DFT results

Compound  Space group  Method  Remark  Enthalpy of formation [eV atom⁻¹]
hexagonal Mg3La3Pt2Pd  P-62m, hexagonal  r²SCAN+SOC  -  -0.9
orthorhombic Ag2Zn4AlGaSe8  Amm2, orthorhombic  optPBE-vdW  -  -0.6
tetragonal Fe8Pt  I4/mmm, tetragonal  vdW-DF2  doubtful: it includes the strain energy of another functional's geometry  0.1
InGa5Sb3Bi3  Pmm2  r²SCAN  -  -0.1
orthorhombic HgZnSe2  Pna21, orthorhombic  BLYP+D3  doubtful: it includes the strain energy of another functional's geometry  -0.5
orthorhombic NbRhPt3  Cmcm, orthorhombic  HSE06  doubtful: it includes the strain energy of another functional's geometry  -0.7
orthorhombic Ba2Pt4Cu5Au  Cmmm, orthorhombic  PBEsol  -  -0.3
trigonal TlHgGaF6  P312, trigonal  r²SCAN+rVV10+SOC  -  -2.2
monoclinic TiSb3P  Pm, monoclinic  PBEsol  -  -0.1
monoclinic Tl2ReCl2Br4  C2/m, monoclinic  PBEsol  not the ground state  -0.7
rhombohedral InTeS2  R-3m, rhombohedral  TM  doubtful: it includes the strain energy of another functional's geometry  -0.3
Bi3SbS2Se2Te2  Pm  r²SCAN-L  doubtful: it includes the strain energy of another functional's geometry  -0.3